We ran r2SCAN on oxygen interstitial (O_i) in amorphous In-Zn oxide with In:Zn = 1:3 (defect charge state -1, O forming 1.93, 1.95 and 2.02 Å bonds with Zn) (remark: a learned potential made the glass) and found that its Bader charge of that O is -1.01 e.